Calculated properties

[HSE06] MnCo3 intermetallic in P-6m2, (11-20) surface plane, 6.1 Å thick layer (remark: doubtful: the cells may differ in a second way, such as a distortion that only some of them made, so their differences needn't come from the stated change): magnetic moment = 2.4 μB per atom
[r²SCAN+SOC] Zr2NbPd intermetallic in P4/mmm, (1 1 0) surface plane, 9.5 Å thick layer: electronic density of states near the Fermi level (within about 0.2 eV) = 1.121 states/eV per atom
[rVV10] tantalum platinum selenide (TaPt2Se6) in P-3m1, Bi-for-Ta substitution, substitution level 1/4: electronic density of states near the Fermi level (within about 0.4 eV) = 0.284 states/eV per atom
[HSE06] ordered Mg0.5Cd0.25Hg0.25Se in P3m1, (11-20) surface plane, 10.7 Å thick layer: ionization potential = 6.2 eV
[HSE06] CaMoO4 in P4/nbm (remark: doubtful): hole effective mass (harmonic mean over directions) = 1.865 m_e
[r2SCAN] NpSeO5, Sc substituting for Np in a sheet, 1 in 4: ionization potential = 7.9 eV
[PBEsol] indium rhodium fluoride (InRhF6) in R-3, Ru-for-Rh substitution, substitution level 1/4: substitution energy E_sub = 0.0 eV
[HISS] thortveitite-type Y2Si2O7, Re-for-Si substitution, substitution level 1/6 (remark: doubtful): calculated largest gap near EF = 3.124 eV
[OFR2] thallium indium gallium carbide (Tl3In3Ga2C6) in Pm (remark: doubtful: it includes the strain energy of another functional's geometry): ΔH_mix relative to In3Ga5C6 (Pm) and Tl5In3C6 (Pm) = 41.35 meV per atom
[r²SCAN+D4] ordered Cd0.8Hg0.2S0.6Te0.4 in Cm, (0 1 0) surface plane, 6.5 Å thick layer: electron affinity (EA) = 3.9 eV
[SOGGA] RuIr2NiAl4 intermetallic in P4mm, (1 1 0) surface plane, 10.5 Å thick layer (remark: doubtful: it includes the strain energy of another functional's geometry): surface energy σ = 2.4 J/m^2
[r2SCAN] ordered Cs0.5K0.5PbBi in Cm, As-for-Bi substitution, substitution level 1/12: electronic density of states near the Fermi level (within about 0.4 eV) = 0.093 states/eV per atom
[r2SCAN] ordered Ta0.5Nb1.5TiC3 in C2/m, (1 1 0) surface plane, 8.9 Å thick layer: surface energy σ = 2.5 J/m^2
[r²SCAN+D3(BJ)] HfSTe in P-3m1, I-for-Te substitution, substitution level 1/8: electronic density of states near the Fermi level (within about 0.4 eV) = 0.313 states/eV per atom
[PET-OMat-S (machine-learned potential)] Al2PSb in I-42d, (110) surface, 4.1 Å film: surface energy σ = 0.5 J/m^2
[r2SCAN] Sc3PtGa5 intermetallic in P-62m, (10-10) surface plane, 22.9 Å thick layer: average distance from each atom to its closest neighbor = 2.636 angstrom, film thickness (nucleus to nucleus) = 21.79 angstrom, shortest nearest-neighbor distance = 2.546 angstrom